aqueous acid–base equilibrium [Sn(C6H4O2)(H2O)2] ⇌ [Sn(C6H4O2)(OH)]⁻ + H⁺ + H2O, ligand, in any protonation state: catecholate; r²SCAN-D4/SMD//B3LYP-D4 with no outer waters and a literature proton hydration energy (remark: the same calculation in ωB97M-V/SMD missed its lab check; the method's mean absolute error on like measurements is 4.0 log units); dissociation constant (pKa, 25 °C): 5.1
dissociation of aqueous [Au(HSO4)(H2O)] into H⁺ and [Au(SO4)(H2O)]⁻, ligand, in any protonation state: sulfate; LC-ωPBE-D3(BJ)/SMD//B3LYP-D4 with no outer waters and a literature proton hydration energy (remark: the same calculation in ωB97M-V/SMD missed its lab check; the method's mean absolute error on like measurements is 4.1 log units); dissociation constant (pKa, 25 °C): -0.8
the aqueous equilibrium [Mn(C6H5O2)(H2O)4]⁺ ⇌ [Mn(C6H4O2)(H2O)4] + H⁺, ligand, in any protonation state: catecholate; ωB97M-V/SMD//B3LYP-D4 with no outer waters and a literature proton hydration energy (remark: this method missed its lab check; the method's mean absolute error on like measurements is 4.1 log units); dissociation constant (pKa, 25 °C): 7.5; standard molar Gibbs energy of reaction at 25 °C: 42.7 kJ mol⁻¹
dissociation of aqueous [Zr(C2H4NO2)2(OH)2(H2O)] into H⁺ and [Zr(C2H4NO2)2(OH)3]⁻, ligand, in any protonation state: glycinate; r²SCAN-D4/SMD//B3LYP-D4 with no outer waters and a literature proton hydration energy (remark: the same calculation in ωB97M-V/SMD missed its lab check; the method's mean absolute error on like measurements is 4.0 log units); dissociation constant (pKa, 25 °C): 6.3
aqueous-phase deprotonation [Co(C3H3O4)(H2O)5]²⁺ → [Co(C3H2O4)(H2O)4]⁺ + H⁺ + H2O, ligand, in any protonation state: malonate; r²SCAN-D4/SMD//B3LYP-D4 with no outer waters and a literature proton hydration energy (remark: the same calculation in ωB97M-V/SMD missed its lab check; the method's mean absolute error on like measurements is 4.0 log units); dissociation constant (pKa, 25 °C): -6.9
acid dissociation [Sc(C2H5NO2)(OH)(H2O)4]²⁺ ⇌ [Sc(C2H4NO2)(OH)(H2O)4]⁺ + H⁺ in water, ligand, in any protonation state: glycinate; r²SCAN-D4/SMD//B3LYP-D4 with 12 explicit outer waters (remark: the same calculation in ωB97M-V/SMD missed its lab check; the method's mean absolute error on like measurements is 2.6 log units); dissociation constant (pKa, 25 °C): 4.3
aqueous acid–base equilibrium [Sr(SO4)(H2O)7] ⇌ [Sr(SO4)(OH)(H2O)5]⁻ + H⁺ + H2O, ligand, in any protonation state: sulfate; r²SCAN-D4/SMD//B3LYP-D4 with 12 explicit outer waters (remark: the same calculation in ωB97M-V/SMD missed its lab check; the method's mean absolute error on like measurements is 2.6 log units); dissociation constant (pKa, 25 °C): 12.3
aqueous equilibrium [Ag(SO4)(H2O)3]⁻ ⇌ [Ag(SO4)(OH)]²⁻ + 2 H2O + H⁺, ligand, in any protonation state: sulfate; ωB97M-V/SMD//B3LYP-D4 with no outer waters and a literature proton hydration energy (remark: this method missed its lab check; the method's mean absolute error on like measurements is 4.1 log units; a structure keeps a stray imaginary mode); dissociation constant (pKa, 25 °C): 11.0; standard molar Gibbs energy of reaction at 25 °C: 62.8 kJ mol⁻¹
acid dissociation [Co(C3H4N2)2(H2O)4]²⁺ ⇌ [Co(C3H4N2)2(OH)(H2O)3]⁺ + H⁺ in water, ligand, in any protonation state: pyrazole; ωB97M-V/C-PCM//B3LYP-D4 with no outer waters and a literature proton hydration energy (remark: the same calculation in ωB97M-V/SMD missed its lab check); dissociation constant (pKa, 25 °C): 7.6
the aqueous equilibrium [Au(SO4)(H2O)3]⁺ ⇌ [Au(SO4)(OH)(H2O)2] + H⁺, ligand, in any protonation state: sulfate; ωB97M-V/SMD//B3LYP-D4 with 12 explicit outer waters (remark: this method missed its lab check; the method's mean absolute error on like measurements is 1.6 log units); dissociation constant (pKa, 25 °C): -1.7; standard molar Gibbs energy of reaction at 25 °C: -9.8 kJ mol⁻¹
dissociation of aqueous [Pd(C3H2O4)(H2O)2] into H⁺ and [Pd(C3H2O4)(OH)(H2O)]⁻, ligand, in any protonation state: malonate; PBE0-D3(BJ)/SMD//B3LYP-D4 with 12 explicit outer waters (remark: the same calculation in ωB97M-V/SMD missed its lab check; the method's mean absolute error on like measurements is 2.2 log units); dissociation constant (pKa, 25 °C): 4.8
the aqueous equilibrium [Co(C4H5O6)(H2O)4]²⁺ ⇌ [Co(C4H4O6)(H2O)4]⁺ + H⁺, ligand, in any protonation state: L-tartrate; r²SCAN-D4/SMD//B3LYP-D4 with no outer waters and a literature proton hydration energy (remark: the same calculation in ωB97M-V/SMD missed its lab check; the method's mean absolute error on like measurements is 4.0 log units); dissociation constant (pKa, 25 °C): -8.6
reaction of [B(C4H4O6)(OH)] with H2O in water to give [B(C4H4O6)(OH)2]⁻ and H⁺, ligand, in any protonation state: L-tartrate; LC-ωPBE-D3(BJ)/SMD//B3LYP-D4 with no outer waters and a literature proton hydration energy (remark: the same calculation in ωB97M-V/SMD missed its lab check; the method's mean absolute error on like measurements is 4.1 log units); dissociation constant (pKa, 25 °C): 1.1
reaction of [As(C2H4NO2)(OH)2] with H2O in water to give [As(C2H4NO2)(OH)3]⁻ and H⁺, ligand, in any protonation state: glycinate; DLPNO-CCSD(T)/CBS//B3LYP-D4 plus ωB97M-V/SMD solvation with no outer waters and a literature proton hydration energy (remark: the same calculation in ωB97M-V/SMD missed its lab check; the method's mean absolute error on like measurements is 4.4 log units); dissociation constant (pKa, 25 °C): 10.5
dissociation of aqueous [Fe(C6H6O7)(H2O)3] into H⁺ and [Fe(C6H5O7)(H2O)3]⁻, ligand, in any protonation state: citrate; r²SCAN-D4/SMD//B3LYP-D4 with 12 explicit outer waters (remark: the same calculation in ωB97M-V/SMD missed its lab check; the method's mean absolute error on like measurements is 2.6 log units); dissociation constant (pKa, 25 °C): 1.0
the aqueous equilibrium [Au(C2HO4)(H2O)] ⇌ [Au(C2O4)(H2O)]⁻ + H⁺, ligand, in any protonation state: oxalate; PBE0-D3(BJ)/SMD//B3LYP-D4 with no outer waters and a literature proton hydration energy (remark: the same calculation in ωB97M-V/SMD missed its lab check; the method's mean absolute error on like measurements is 4.1 log units); dissociation constant (pKa, 25 °C): 4.4
aqueous equilibrium [Ge(H3SiO4)2(OH)2] + 2 H2O ⇌ [Ge(H3SiO4)2(OH)3(H2O)]⁻ + H⁺, ligand, in any protonation state: silicate; r²SCAN-D4/SMD//B3LYP-D4 with 12 explicit outer waters (remark: the same calculation in ωB97M-V/SMD missed its lab check; the method's mean absolute error on like measurements is 2.6 log units); dissociation constant (pKa, 25 °C): 3.5
acid dissociation [Mn(HSO4)(H2O)5]⁺ ⇌ [Mn(SO4)(H2O)5] + H⁺ in water, ligand, in any protonation state: sulfate; PBE0-D3(BJ)/SMD//B3LYP-D4 with 12 explicit outer waters (remark: the same calculation in ωB97M-V/SMD missed its lab check; the method's mean absolute error on like measurements is 2.2 log units); dissociation constant (pKa, 25 °C): -0.5
aqueous deprotonation with ligand loss [Cr(C6H6O7)(H2O)4]⁺ → [Cr(C6H5O7)(H2O)3] + H2O + H⁺, ligand, in any protonation state: citrate; ωB97M-V/SMD//B3LYP-D4 with 12 explicit outer waters (remark: this method missed its lab check; the method's mean absolute error on like measurements is 1.6 log units); dissociation constant (pKa, 25 °C): 0.4; standard molar Gibbs energy of reaction at 25 °C: 2.5 kJ mol⁻¹
aqueous deprotonation with ligand loss [Ba(H2PO4)(H2O)8]⁺ → [Ba(HPO4)(H2O)7] + H2O + H⁺, ligand, in any protonation state: phosphate; ωB97M-V/SMD//B3LYP-D4 with no outer waters and a literature proton hydration energy (remark: this method missed its lab check; the method's mean absolute error on like measurements is 4.1 log units); dissociation constant (pKa, 25 °C): 2.2; standard molar Gibbs energy of reaction at 25 °C: 12.8 kJ mol⁻¹